Task: estimate the HSE06 hybrid DFT result for Sr3Ag3Zn7Ga (No. 1) (pair in the far arrangement) (remark: doubtful: it includes the strain energy of another functional's geometry).
Answer: energy of the pair relative to the two isolated defects 0.033 eV

Task: estimate the r2SCAN meta-GGA result for a neutral missing Cu atom (VCu) in ScCu6O8 (No. 225) (30-atom supercell, elemental reference states).
Answer: formation energy E_f 2.1 eV

Q: What does HSE06 hybrid DFT give for a neutral Sb vacancy in In5Ga3P6Sb2 (Fmm2) (32-atom cell)?
A: The computed occupied-unoccupied gap is 0.000 eV.

Q: What does HSE06 hybrid DFT give for CdZnSiO4 (No. 10)?
A: The computed band gap is 3.2 eV.

Q: What does r2SCAN meta-GGA give for a (100)-oriented surface of SnGe2 (No. 12) (slab thickness 9.0 Å, H-passivated)?
A: The IP is 4.9 eV.

Task: estimate the r2SCAN meta-GGA result for a neutral missing Ga atom (VGa) in Hf4GaN2 (No. 11) (supercell size: 28 atoms).
Answer: average outward breathing displacement of the defect's nearest neighbours -0.117 Å and displacement d_max of the most displaced host atom 0.234 Å

Q: What does r2SCAN meta-GGA give for Sb2O3 (P21/c)?
A: The effective mass of electrons is 0.87 m₀.

Q: What does HSE06 hybrid DFT give for a (10-11)-oriented surface of SrMn2F6 (No. 162) (film 7.0 angstroms in thickness) (remark: doubtful: the result may have an error that comes from the set-up or the analysis)?
A: The largest atomic spin magnetic moment is 4.406 Bohr magnetons.

Q: What does r2SCAN+SOC give for a neutral missing C atom (VC) (site 2 of 2) in HfNb2Ti3C6 (No. 12) (36-atom supercell, elemental reference states) (remark: doubtful: it includes the strain energy of another functional's geometry)?
A: The formation energy E_f is 0.8 eV.

Q: What does TPSS give for Sr replacing Cs (SrCs) in Cs2NaInH6 (No. 225) (on 1 of 8 sublattice sites) (remark: doubtful)?
A: The total spin magnetic moment of the cell is 0.001 Bohr magnetons and the largest atomic spin magnetic moment is 0.000 Bohr magnetons.

Task: estimate the HSE06 hybrid DFT result for a neutral missing Mo atom (VMo) (next to 1 Mo and 7 Nb) in Nb4Mo5 (No. 164) (supercell size: 36 atoms).
Answer: DOS within ~0.4 eV of E_F 0.512 states/eV per atom

Q: What does HSE06 hybrid DFT give for Cd3ZnSTe3 (No. 160)?
A: The a is 4.442 Å, the cell length c is 43.73 Å, the crystal density is 5.449 g cm⁻³, the mean nearest-neighbor separation is 2.666 Å and the min. internuclear distance is 2.541 Å.